Simulation summary

formula	space group	system	theory	remark	result	experimental value
tetragonal La₂Ni₃AuAs₄	P4̄m2	Ni_{Au} (q = 0), supercell size: 40 atoms	HSE06 hybrid DFT	-	DOS near E_F (about ±0.4 eV) 0.312 states/eV per atom	-
zero-dimensional perovskite Cs₄PbBr₆	-	Au_{Pb}, site fraction 1/4	r2SCAN meta-GGA	-	substitutional energy 3.15 eV	-
lacunar spinel V4GaSe8	F-43m	Fe substituting for V, 25% Fe	r2SCAN meta-GGA	-	DOS near E_F (about ±0.4 eV) 0.310 states/eV per atom; spin polarization around the Fermi energy 9.11 %; total magnetization of the cell 4 μB; largest single-site spin moment (m_max) 2.236 μB	-
hexagonal HfSi₂(112̄0) surface	P6₂22	10.6 Å thick	DFT (PBEsol)	-	E_vac − E_F 3.58 eV	HfSi2 (Cmcm): work function 4.51 eV (298 K)
CaZnAsCl	R-3m	-	r2SCAN+D4	doubtful: it includes the strain energy of another functional's geometry	formation energy from the elements -1.52 eV atom⁻¹	-
trigonal BaCaCu₂Si₂	P3̄m1	V_{Ca} (q = 0), 24-atom host supercell, chemical potentials taken from the elemental phases	PET-OMat-S (machine-learned potential)	-	E_form 3.63 eV	-
tetragonal Nb₂Rh₂InSb	I4̄2d	-	HSE06 hybrid DFT	-	theoretical largest eigenvalue gap in the neighborhood of the Fermi level 0.876 eV; theoretical HOMO-LUMO gap 0.876 eV	-
tetragonal TaCo₈	I4/mmm	-	DFT (PBEsol)	without LO-TO splitting	ω_max(Γ) 285 cm-1	-
Nb5Se4	I4/m	(101) surface, 12.9 Å film	MACE-MPA-0 (machine-learned potential)	-	γ_surf 1.25 J m⁻²	-
rhombohedral In₅N₃As₂	R3̄m	-	DFT (PBEsol)	-	DOS near E_F (about ±0.4 eV) 0.274 states/eV per atom	-
AgIn2SbTe2	Cm	Zn substituting for In, 1 in 12	DFT (PBEsol)	-	substitutional energy 0.07 eV	-
Sb2Te5	-	sheet	SOGGA	-	IP 5.00 eV	-
tetragonal Mg₃IrAu₂	P4/mmm	Zn_{Mg} (next to 4 Au, 4 Ir and 6 Mg), site fraction 1/12	HSE06 hybrid DFT	-	DOS near E_F (about ±0.4 eV) 0.226 states/eV per atom	-
orthorhombic CaSc₂O₄	Cmcm	-	evGW@r2SCAN	-	theoretical band gap 5.91 eV	-
trigonal CaScCu₂Ga₂(112̄0) surface	P3̄m1	8.6 Å thick	PET-OMAD-S (machine-learned potential)	-	γ_surf 1.35 J m⁻²	-
rhombohedral Mg₂In₃GaO₈	R3̄m	Ga_{In} (q = 0), 56-atom host supercell, chemical potentials taken from the elemental phases	DFT-LDA	doubtful: it includes the strain energy of another functional's geometry	E_form -0.87 eV	-
tetragonal VPdAu	I4mm	-	MACE-MPA-0 (machine-learned potential)	-	cell volume per atom 15.6 A^3/atom	-
tetragonal NbW₂MoCo₈	P4̄m2	V_{Co} (q = 0) (site 1 of 2), supercell size: 24 atoms	PBEsol+DMFT	-	largest lasting magnetic moment of any d shell in the paramagnetic regime 0.502 μB; maximum instantaneous local moment of a d shell 1.797 μB	-
rhombohedral SrZnC₂O₆	R3̄	S_{O}, dopant: S, 16.7%	HSE06 hybrid DFT	-	theoretical largest eigenvalue gap in the neighborhood of the Fermi level 4.530 eV; theoretical HOMO-LUMO gap 4.530 eV	-
kesterite Cu2ZnGeS4	I-4	Ni substituting for Cu (site 2 of 2), 12.5% Ni	PBEsol+DMFT	-	largest lasting magnetic moment of any d shell in the paramagnetic regime 0.929 μB; maximum instantaneous local moment of a d shell 1.038 μB	-
tetragonal Cr₃Al₄	I4/mmm	V_{Cr} (q = 0) (8-fold site), in the chromium-rich limit, using a cell of 35 atoms	r2SCAN meta-GGA	-	E_form 1.35 eV	-
tetragonal KAgF₄	I4/mcm	V_{Ag} (q = 0), supercell size: 24 atoms	TM	-	total magnetization of the cell 3 μB; largest single-site spin moment (m_max) 0.541 μB	-
monoclinic AgSbTe₂(010) surface	C2/m	8.6 Å thick	DFT (PBEsol)	-	CBM depth below vacuum 4.04 eV	-
tetragonal Sc₄Zr₅(101) surface	I4/mmm	8.1 Å thick	DFT-LDA	doubtful: it includes the strain energy of another functional's geometry	γ_surf 1.66 J m⁻²	-
CuBS2	I-42d	Pb substituting for Cu, 1 in 8	DFT-LDA	doubtful: it includes the strain energy of another functional's geometry	substitutional energy 4.60 eV	-
HfPt2O6	P-31m	neutral Pt vacancy, 27-atom cell, from the pure elements	MACE-MPA-0+D3(BJ) (machine-learned potential)	-	E_form 3.13 eV	-
Ga6AlAs5Sb2	P1	Te substituting for Sb (next to 3 Al and 1 Ga), 1 in 6	HSE06 hybrid DFT	-	theoretical largest eigenvalue gap in the neighborhood of the Fermi level 0.488 eV; theoretical HOMO-LUMO gap 0.000 eV	-
CaLa2Ni4Ga2	C2/m	Mn substituting for Ni (4-fold site), 1 in 12	r2SCAN+rVV10	-	DOS near E_F (about ±0.4 eV) 0.625 states/eV per atom; spin polarization around the Fermi energy -2.76 %; total magnetization of the cell 3.322 μB; largest single-site spin moment (m_max) 3.730 μB	-
Ba2RuFeO6	Fm-3m	Ir substituting for Fe, 1 in 4	HSE06 hybrid DFT	not the ground state; doubtful: the cells may be in different spin or electronic states, so their differences needn't come from the stated change	total magnetization of the cell 21 μB	-
CaMg5Cu2	Immm	-	r2SCAN-L	-	DOS near E_F (about ±0.2 eV) 0.479 states/eV per atom	-
tetragonal TaPt₆Ga	P4/mmm	Hf_{Ta}, site fraction 1/4	HSEsol	-	DOS near E_F (about ±0.4 eV) 0.233 states/eV per atom	-
triclinic RbSbF₃Br	P1̄	-	HISS	-	theoretical band gap 5.25 eV	-